Calculated properties

Calculations on O substituting for N (site 6 of 8) in Ge3Si3N8 [Pm] (6.25% O) with DFT (PBEsol) yield a unit cell dimension a of 7.884 Å, a length of lattice vector b of 3.008 Å, a unit-cell edge length c of 7.943 Å, an avg. dopant–NN distance (3 neighbors) of 1.888 Å and a relative change in volume per atom of 1.289 %. Calculations on the (100) surface of SnSi2 [I-4m2, #119] (hydrogen-terminated film, 8.3 Å thick) with HSE06@PBE yield an ionization potential (IP) of 4.84 eV. Calculations on the (010) surface of Hg6SeTe5 [Cm, #8] (6.8 Å thick) with DFT (PBEsol) yield a conduction band minimum below the vacuum level of 4.22 eV. Calculations on a Si-on-N substitution (site 2 of 6) in Ga7AlN8 [Cm, #8] (1-in-24 replacement) with DFT (PBEsol) yield a net magnetic moment of the simulation cell (spin only) of 1 μ_B and a largest on-site spin moment of 0.158 μ_B.